Computed values

hybrid DFT (HSE06) predicts that a vacancy of Sn in rutile SnO2 (P42/mnm) (charge -1, spin 1/2, about C1 symmetry, nucleus: Sn with 6 O at 2.01 to 2.39 Å, 2.39 Å from the atom with the most spin) (remark: the state is in doubt; the isotropic part lacks core polarization) has a smallest-magnitude principal value of the ¹¹⁹Sn hyperfine tensor of 110 MHz, a principal ¹¹⁹Sn hyperfine coupling constant of intermediate magnitude of 113 MHz and a tin-119 hyperfine tensor eigenvalue with the largest absolute value of 115 MHz.